{"formula": "Bi5Sb7", "case": "film, in (010) orientation,, about 13 Å thick ({11-20} on the underlying hexagonal axes), with P for the outermost Sb", "xc": "BEEF-vdW", "electron affinity χ [eV]": 4.53}
{"formula": "(0 1 0) CdHgMgS3 surface", "sg": "Imm2, orthorhombic", "case": "6.2 Å film", "xc": "r2SCAN", "electron affinity χ [eV]": 4.03}